Calculated properties

According to r2SCAN+rVV10, CsInSe<sub>2</sub> (space group I4/mcm, tetragonal) has an atomic volume of 32.7 Å3/atom. According to r2SCAN, rubidium tribromide (RbBr<sub>3</sub>) (space group P4/mmm, tetragonal) has a high-frequency dielectric constant ε<sub>∞</sub> (r2SCAN) of 4.71. According to r2SCAN, HfZrS<sub>2</sub> (space group P-6m2, hexagonal) has a ΔE<sub>f</sub> of -1.77 eV per atom. According to r2SCAN+rVV10, K<sub>2</sub>AgAsCl<sub>6</sub> (space group Fm-3m, cubic) has a density of 2.97 g/cm³, a decomposition energy ΔE<sub>d</sub> (compound minus competing phases) of 26 meV per atom and an atomization energy per atom of 2.99 eV per atom. At the r2SCAN level, TlFeS<sub>2</sub> (space group C2/m, monoclinic) shows an electron density-of-states effective mass of 4.22 m₀, a minimum directional electron effective mass of 3.09 m₀, a maximum directional electron effective mass of 4.43 m₀, an energy of the next band above the CBM at the same k-point, relative to the CBM of 0.13 eV, a m*<sub>DOS</sub>,h of 3.39 m₀ and an effective hole mass m<sub>h</sub>* along the direction of smallest mass of 1.16 m₀. According to HSE06, ZrOI2 (space group Immm, #71) has a calculated smallest direct gap of 2.01 eV. According to r2SCAN+rVV10, Hg3PbBi (space group I4mm) has a total magnetic moment per atom of 0.00 μB/atom. According to HSE06, TiO(SeO<sub>4</sub>) (space group Pnma, orthorhombic) has a calculated smallest direct gap of 3.85 eV. According to r2SCAN, Th<sub>3</sub>Ru (space group Cmcm, orthorhombic) has a ΔE<sub>f</sub> of -0.33 eV per atom. According to r2SCAN, gillardite (Cu<sub>3</sub>Ni(OH)<sub>6</sub>Cl<sub>2</sub>) (remark: the magnetic order is undecided) has a highest magnetic moment on any atom of 1.68 Bohr magnetons, a net magnetization of 0.31 T and a lowest energy among non-FM spin configurations, referenced to FM of 0.0 meV per magnetic atom. At the r2SCAN level, RhPtSn (space group Pnma) shows a density of 14.01 g/cm³, a decomposition energy ΔE<sub>d</sub> (compound minus competing phases) of 43 meV per atom, an atomization energy per atom of 5.15 eV per atom and a DOS(E<sub>F</sub>) of 0.53 per eV per atom. At the r2SCAN, averaged at 300 K level, BiCdO<sub>2</sub>I (space group I4mm, tetragonal) shows an average hole effective mass of 0.99 m₀. At the r2SCAN level, SrPd<sub>2</sub>Ag<sub>3</sub> (space group Amm2, orthorhombic) shows a total magnetic moment per atom of 0.00 μB/atom. According to r2SCAN, Sr<sub>3</sub>Ga<sub>2</sub>N<sub>4</sub> (space group C2/c, monoclinic) has a ΔE<sub>f</sub> of -0.78 eV per atom. At the r2SCAN level, CsAg2VO4 (space group I-42m) shows a total magnetic moment per atom of 0.00 μB/atom. At the r2SCAN+rVV10 level, K<sub>3</sub>PtGe<sub>4</sub> (space group Pmmn, orthorhombic) shows a plasma frequency anisotropy ω<sub>p</sub>,max/ω<sub>p</sub>,mid of 3.4. At the r2SCAN level, InTe (space group Fm-3m) shows an Allen-Dynes logarithmic average frequency ω<sub>ln</sub> calculated with the r2SCAN functional of 8.2 meV, a clean-limit London penetration depth (r2SCAN) of 40 nm, a clean-limit coherence length (r2SCAN) of 237 nm, a r2SCAN superconducting gap anisotropy on the Fermi surface of 29 % and a λ⟨ω²⟩ (r2SCAN) of 70 meV². At the PBEsol with the coupling to phonons level, LaDyAl<sub>4</sub> (space group F-43m, cubic) shows a linear specific heat coefficient of 29.20 mJ/(mol K²). According to HSE06, Ba2ZnF6 (space group I4/mmm) has a ΔE<sub>f</sub> of -3.51 eV per atom. At the r2SCAN level, NaYTiO<sub>4</sub> (space group Pnma, orthorhombic) shows a total magnetic moment per atom of 0.00 μB/atom. According to r2SCAN with independent particles and HSE06's gap, at 589 nm, Sb<sub>4</sub>O<sub>5</sub> (space group Imm2, orthorhombic) has a refractive-index anisotropy Δn at 589 nm (when below the direct energy gap) of 0.008 and a real part of the refractive index at 589 nm (provided the direct gap exceeds the photon energy) of 2.29. At the PBE0 level, Na<sub>2</sub>SrTa<sub>2</sub>O<sub>7</sub> (space group I4/mmm, tetragonal) shows a ΔE<sub>f</sub> of -2.81 eV per atom. According to r2SCAN+rVV10, LaIr<sub>2</sub>Al<sub>2</sub>B (space group P4/mmm, tetragonal) has an atomic volume of 16.7 Å3/atom. According to r2SCAN+rVV10, Bi<sub>3</sub>GaSe<sub>6</sub> (space group I4<sub>1</sub>/amd, tetragonal) has a density of 6.59 g/cm³, a decomposition energy ΔE<sub>d</sub> (compound minus competing phases) of 74 meV per atom and an atomization energy per atom of 3.12 eV per atom.